Computed values

At the r2SCAN+rVV10 level, the reaction H2O(g) → OH* + H* (dissociative adsorption; OH goes to the Ge atom and H to the Sn atom) at the two atoms of one dimer (bare Ge and bare Sn) on clean Ge(001)-2x1 (2.56 nm² supercell) shows an O-Ge internuclear distance across the new bond in the optimized product structure of 1.80 Å and a H-Sn internuclear distance across the new bond in the optimized product structure of 1.72 Å.